First-principles data

bare (111) facet of bixbyite-structured Y2O3, reaction Y* + 3 HCl(g) + 2 PMe3(g) → Y vacancy holding 3 H + YCl3(PMe3)2(g) at a top Y atom (originally bonded to 5 O), 1.94 nm² cell by r²SCAN+rVV10 (remark: not checked against measurements) -> overall reaction energy, normalized per atom removed -2.81 eV
MgF2 (110), reaction Mg* + 2 F* + 2 SiI4(g) → Mg vacancy + MgI2(g) + 2 SiFI3(g) at a top Mg atom (originally bonded to 5 F), 1.58 nm² cell by HSE06-D3(BJ)//r²SCAN+rVV10 (remark: r2SCAN+rVV10 missed its lab check on which materials etch) -> overall reaction energy, normalized per atom removed 4.44 eV
HfF4(-111), reaction Hf* + 4 F* + H(Me2amd)(g) → Hf vacancy + HfF3(Me2amd)(g) + HF(g) (Me2amd = N,N'-dimethylacetamidinate) at a top Hf atom (originally bonded to 6 F), 1.78 nm² cell by rev-vdW-DF2//r²SCAN+rVV10 (remark: r2SCAN+rVV10 missed its lab check on which materials etch) -> overall reaction energy, normalized per atom removed 2.59 eV
CoCl2 bulk in R-3m, etch reaction CoCl2(s) + 2 N2H4(g) → CoCl2(N2H4)2(g) by RPBE//r²SCAN+rVV10 (remark: only r2SCAN+rVV10 has a lab check's verdict; another spin state is close in energy) -> overall reaction energy, normalized per atom removed -0.96 eV
SnF4(001), reaction Sn* + 4 F* + CH3SH(g) → Sn vacancy + SnF3(SCH3)(g) + HF(g) at a top Sn atom (originally bonded to 6 F), 1.65 nm² cell by RPBE//r²SCAN+rVV10 (remark: r2SCAN+rVV10 missed its lab check on which materials etch) -> overall reaction energy, normalized per atom removed 1.15 eV
fluorinated (110) face of rutile-phase SnO2 carrying 9.3 fluorine atoms per square nanometer, reaction Sn* + 4 F* + 2 PMe3(g) → Sn vacancy + SnF4(PMe3)2(g) at a top Sn atom (originally bonded to 5 O and 1 F), 1.29 nm² cell by HSE06-D3(BJ)//r²SCAN+rVV10 (remark: not checked against measurements; sensitive to the slab's thickness) -> overall reaction energy, normalized per atom removed 3.14 eV
fluorinated monoclinic ZrO2(-111), with 18.0 F per nm², reaction Zr* + 4 F* + 4 H2O(g) → Zr vacancy + Zr(OH)4(g) + 4 HF(g) at a top Zr atom (originally bonded to 6 F; already out on the surface, 6.4 Å from its lattice site), in a rebuilt form of the surface, 1.33 nm² cell by HSE06-D3(BJ)//r²SCAN+rVV10 (remark: r2SCAN+rVV10 missed its lab check on which materials etch; the surface has many rebuilt forms, and lower ones may exist; the surface is metastable, as it has a lower form) -> overall reaction energy, normalized per atom removed 4.69 eV
chlorinated monoclinic HfO2(-111), with 9.2 Cl per nm², reaction Hf* + 4 Cl* + 4 CH3COOH(g) → Hf vacancy + Hf(CH3COO)4(g) + 4 HCl(g) at a top Hf atom (originally bonded to 4 O and 3 Cl), 1.31 nm² cell by ωB97M-V//r²SCAN+rVV10 (remark: r2SCAN+rVV10 missed its lab check on which materials etch; includes the strain of a crowded layer; may include a rearrangement of the surface) -> overall reaction energy, normalized per atom removed 1.15 eV
fluorinated anatase TiO2(101), with 10.3 F per nm², reaction Ti* + 4 F* + 3 H2(g) → Ti vacancy + TiH3F(g) + 3 HF(g) at a top Ti atom (originally bonded to 4 O and 2 F), 1.16 nm² cell by RPBE//r²SCAN+rVV10 (remark: r2SCAN+rVV10 missed its lab check on which materials etch) -> overall reaction energy, normalized per atom removed 7.50 eV
Fe2O3 bulk in R-3c, etch reaction 1/2 Fe2O3(s) + 3 CH3OH(g) → Fe(OCH3)3(g) + 1.5 H2O(g) by RPBE//r²SCAN+rVV10 (remark: only r2SCAN+rVV10 has a lab check's verdict) -> overall reaction energy, normalized per atom removed 0.99 eV
LiF bulk in Fm-3m, etch reaction LiF(s) + H2O(g) → Li(OH)(g) + HF(g) by r²SCAN+rVV10 -> overall reaction energy, normalized per atom removed 3.79 eV
(01-12) surface of α-AlF3 at its pentacoordinate site, reaction Al* + 3 F* + 2 N2H4(g) → Al vacancy + AlF3(N2H4)2(g) at a top Al atom (originally bonded to 5 F), 1.92 nm² cell by HSE06-D3(BJ)//r²SCAN+rVV10 (remark: not checked against measurements) -> overall reaction energy, normalized per atom removed 2.42 eV